PET-OMat-S (machine-learned potential) gives TaVWN3 (space group Amm2) (+2.4% uniaxial strain along [001]) a strain-induced change in total energy of 9.460 meV per atom and a uniaxial tensile stress (negative in compression) of 12.29 GPa.